We ran GGA-PBEsol on the band of the antisymmetric C-H stretch of CH3 bonded to C (mixed with the antisymmetric C-H stretch of CH2 bonded to C and Zn; 3 modes per cell) at the reacting site before the step O-H* + O-ZnEt* → (O)2Zn* + C2H6 (earlier: ZnEt2 binds at O-H and loses Et as C2H6) on amorphous InGaZnO4 surface with 6.9 OH groups per nm² (1.2 nm² supercell) (remark: not checked against measurements; one small patch, and a learned potential made the glass) and found that its per-cell infrared absorption intensity for light polarized normal to the surface is 20 km/mol.